DFT results

Compound	Space group	Case	Functional	Remark	Result
α-quartz SiO2	P3221	Al on Si's site next to F on O's site, charge -1, spin 1/2, about C1 symmetry, nucleus: O with 1 Si at 1.57 Å and 1 Al at 1.72 Å, 3.76 Å from the atom with the most spin	HSE06	this charge is never the stable one	¹⁷O isotropic hyperfine coupling constant -6.38 MHz; electron–nuclear dipolar coupling constant T for ¹⁷O (A∥ = A_iso + 2T) -1.63 MHz; ¹⁷O NQCC -3.89 MHz; asymmetry parameter η 0.27; spin density integrated over the atom's Voronoi cell 0.013 electrons; spin-up minus spin-down s occupation in the atom's PAW sphere 0.001 electrons
β-Ga2O3	C2/m	(H(i) + C(O)) complex, charge 0, spin 1/2, on the O site with 3 Ga at a mean 1.91 Å, about Cs symmetry, nucleus: O with 3 Ga at 1.83 to 1.97 Å, 3.03 Å from the atom with the most spin, mean of 2 alike	PBEsol on HSE06 geometries	this charge is never the stable one	¹⁷O isotropic hyperfine coupling constant -16.2 MHz; electron–nuclear dipolar coupling constant T for ¹⁷O (A∥ = A_iso + 2T) -7.90 MHz; ¹⁷O NQCC 5.47 MHz; spin density integrated over the atom's Voronoi cell 0.051 electrons
monoclinic ZrO2	-	Ti(Zr), charge -2, spin 1, about C1 symmetry, nucleus: O with 2 Zr at 1.98 to 2.08 Å and 1 Ti at 2.15 Å, 2.15 Å from the atom with the most spin	HSE06	-	¹⁷O isotropic hyperfine coupling constant 1.35 MHz; electron–nuclear dipolar coupling constant T for ¹⁷O (A∥ = A_iso + 2T) -0.48 MHz; ¹⁷O NQCC 0.37 MHz; asymmetry parameter η 0.82; spin density integrated over the atom's Voronoi cell 0.019 electrons; atomic p spin population ρ_p (PAW sphere) -0.006 electrons
monoclinic HfO2	P21/c	Si on Hf's site next to interstitial H, charge 0, spin 1/2, about C1 symmetry, nucleus: O with 3 Hf at 2.06 to 2.16 Å, 2.85 Å from the atom with the most spin	r²SCAN on HSE06 geometries	this charge is never the stable one; in a test radical the isotropic part was over 25% off the all-electron value	¹⁷O isotropic hyperfine coupling constant -21.8 MHz; electron–nuclear dipolar coupling constant T for ¹⁷O (A∥ = A_iso + 2T) -3.19 MHz
ZnO	-	(V(Zn) + Ga(Zn)) complex, charge +1, spin 1, about Cs symmetry, nucleus: O with 4 Zn at 1.95 to 1.99 Å, 3.02 Å from the atom with the most spin, mean of 2 alike	PBEsol on HSE06 geometries	-	¹⁷O isotropic hyperfine coupling constant -0.92 MHz; electron–nuclear dipolar coupling constant T for ¹⁷O (A∥ = A_iso + 2T) -3.68 MHz; ¹⁷O NQCC -0.56 MHz; spin density integrated over the atom's Voronoi cell 0.047 electrons
ZnGaInO4	P2/m	Li(Zn), Ga and Zn ordered in rows, charge +1, spin 1, about C1 symmetry, nucleus: O with 1 Li at 1.95 Å and 3 In at 2.14 to 2.16 Å, 2.83 Å from the atom with the most spin	r²SCAN on HSE06 geometries	in a test radical the isotropic part was over 25% off the all-electron value	¹⁷O isotropic hyperfine coupling constant -7.80 MHz; electron–nuclear dipolar coupling constant T for ¹⁷O (A∥ = A_iso + 2T) 4.84 MHz
alpha-Al2O3	-	La(Al), charge +1, spin 1/2, about C1 symmetry, nucleus: O with 4 Al at 1.86 to 1.98 Å, 2.59 Å from the atom with the most spin	r²SCAN on HSE06 geometries	in a test radical the isotropic part was over 25% off the all-electron value	¹⁷O isotropic hyperfine coupling constant -4.33 MHz; electron–nuclear dipolar coupling constant T for ¹⁷O (A∥ = A_iso + 2T) -5.55 MHz
MgO	Fm-3m	vacancy of Mg next to interstitial H, charge 0, spin 1/2, about C4v symmetry, nucleus: O with 5 Mg at 2.02 to 2.06 Å, 3.05 Å from the atom with the most spin, mean of 4 alike	r²SCAN on HSE06 geometries	HSE06, which gave the structure, may spread the hole too far; in a test radical the isotropic part was over 25% off the all-electron value	¹⁷O isotropic hyperfine coupling constant -4.61 MHz; electron–nuclear dipolar coupling constant T for ¹⁷O (A∥ = A_iso + 2T) -7.02 MHz
rutile TiO2	P42/mnm	V(Ti), charge -1, spin 1/2, about C1 symmetry, nucleus: O with 1 O at 1.30 Å and 2 Ti at 2.14 to 2.37 Å, 1.3 Å from the atom with the most spin	HSE06	this charge is never the stable one; the state is in doubt	¹⁷O isotropic hyperfine coupling constant -38.3 MHz; electron–nuclear dipolar coupling constant T for ¹⁷O (A∥ = A_iso + 2T) -68.9 MHz; ¹⁷O NQCC -13.9 MHz; asymmetry parameter η 0.69; spin density integrated over the atom's Voronoi cell 0.389 electrons; spin-up minus spin-down s occupation in the atom's PAW sphere 0.007 electrons
ZrHfO4	Pc	Ga(Hf), polar orthorhombic phase, Hf and Zr in alternate (001) planes, charge -2, spin 1/2, about C1 symmetry, nucleus: O with 1 Hf at 2.01 Å, 1 Zr at 2.10 Å and 1 Ga at 2.12 Å, 2.12 Å from the atom with the most spin	PBEsol on HSE06 geometries	this charge is never the stable one	¹⁷O isotropic hyperfine coupling constant -46.9 MHz; electron–nuclear dipolar coupling constant T for ¹⁷O (A∥ = A_iso + 2T) -5.58 MHz; ¹⁷O NQCC 1.88 MHz; spin density integrated over the atom's Voronoi cell 0.047 electrons
rutile SnO2	P42/mnm	vacancy of Sn, charge -1, spin 1/2, about C1 symmetry, nucleus: O with 3 Sn at 2.05 to 2.09 Å, 2.57 Å from the atom with the most spin	DD-PBE0 on HSE06 geometries	the state is in doubt	¹⁷O isotropic hyperfine coupling constant -10.7 MHz; electron–nuclear dipolar coupling constant T for ¹⁷O (A∥ = A_iso + 2T) -6.06 MHz; ¹⁷O NQCC 6.63 MHz; spin density integrated over the atom's Voronoi cell 0.031 electrons
sinoite (Si2N2O)	-	Zn(Si), charge +1, spin 3/2, about C1 symmetry, nucleus: O with 2 Si at 1.61 to 1.64 Å, 3.57 Å from the atom with the most spin	HSE06	not fully relaxed	¹⁷O isotropic hyperfine coupling constant -4.85 MHz; electron–nuclear dipolar coupling constant T for ¹⁷O (A∥ = A_iso + 2T) -1.53 MHz; ¹⁷O NQCC -5.08 MHz; asymmetry parameter η 0.27; spin density integrated over the atom's Voronoi cell 0.026 electrons; spin-up minus spin-down s occupation in the atom's PAW sphere 0.002 electrons